First-principles data

La2Co3Ru intermetallic in C2/m, #12 was studied in DFT (r2SCAN), where its volume equals 17.6 Å³ per atom. Within r2SCAN+rVV10, RuIrSe4 (ruthenium iridium selenide) in Pnma, #62 is found to have a volume of 18.9 Å³ per atom. Ti4CrMnInAl in R3m, #160 was studied in DFT (r2SCAN), where its volume equals 16.7 Å³ per atom. Within DFT (r2SCAN), TiMoSi2 (titanium molybdenum silicide) in Pmc21, #26 is found to have a volume of 14.3 Å³ per atom. TcCCl7 in P-1 was studied in r2SCAN+rVV10, where its volume equals 23.6 Å³ per atom. Within r2SCAN+rVV10, GeTeS in P21/c, #14 is found to have a volume of 29.4 Å³ per atom. Within DFT (PBEsol), TaFeSi (tantalum iron silicide) in Pnma, #62 is found to have a volume of 13.0 Å³ per atom. LiMgAlP2 (lithium magnesium aluminum phosphide) in F-43m, #216 was studied in r2SCANh, where its volume equals 19.0 Å³ per atom. Within DFT (r2SCAN), TiGa2Sn2 in Immm is found to have a volume of 21.2 Å³ per atom. FeSi (iron monosilicide) in P21/c, #14 was studied in DFT (r2SCAN), where its volume equals 10.8 Å³ per atom. Nb2V5Cu3 in P-3m1 was studied in DFT (r2SCAN), where its volume equals 14.0 Å³ per atom. Within DFT (r2SCAN), W2MoSi3 (tungsten molybdenum silicide) in P4/nmm, #129 is found to have a volume of 14.0 Å³ per atom.